Calculated properties

Cs3AgO (cesium silver oxide) (P63/mmc) | HSE06@PBE | calculated smallest direct gap: 2.593 eV